Task: estimate the DFT-r2SCAN result for cadmium on the zinc site (10-fold site) in ZrCu₂Zn₁₀ (P1̄, triclinic) (1 out of 20).
Answer: density of states within about 0.4 eV of the Fermi level 0.276 states/eV per atom

Q: What does DFT-PBEsol give for a HfZrN₂(010) slab (Pmmn, orthorhombic) (6.8 Å thick)?
A: The work function is 2.26 eV.

Task: estimate the HISS+SOC result for the (100) surface of K2HOBr (P21/m) (12.6 Å film) (remark: doubtful: it includes the strain energy of another functional's geometry).
Answer: surface energy 0.20 J/m²

Task: estimate the DFT-r2SCAN result for a Mg₄La₂PtAg(010) slab (Amm2, orthorhombic) (11.0 Å thick).
Answer: surface energy 0.98 J/m²

Q: What does DFT-PBEsol give for the (11-20) surface of RuCo2Ag (P3m1) (3.9 Å film)?
A: The theoretical band gap is 0.00 eV.

Task: estimate the DFT-HSE06 result for PtSbAs (P2₁/c, monoclinic).
Answer: density of states within about 0.4 eV of the Fermi level 0.131 states/eV per atom

Q: What does r2SCAN+SOC give for a neutral Mg vacancy in MgTi2Pd4Zn (R-3m) (32-atom cell, from the pure elements)?
A: The formation energy is 2.03 eV.

Task: estimate the DFT-r2SCAN result for the (101̄0) face of MnGe (manganese monogermanide) (P6/mmm, hexagonal) (7.2 Å thick).
Answer: surface energy 1.32 J/m²